{"compound": "Mg3CdSn2O6", "space_group": "Pm", "system": "neutral O vacancy (site 4 of 6), 24-atom cell", "method": "LDA", "net magnetic moment of the simulation cell (spin only) [μ_B]": 0.000, "largest single-site spin moment (m_max) [μ_B]": 0.000}
{"compound": "Sr2ZnAsBi", "space_group": "P2_1/m, monoclinic", "system": "neutral Zn antisite on the Bi site, 30-atom cell", "method": "PBEsol", "remark": "doubtful: it relaxed to a cell whose proportions differ from the given one's by over 8%", "net magnetic moment of the simulation cell (spin only) [μ_B]": 0.683, "largest single-site spin moment (m_max) [μ_B]": 0.040}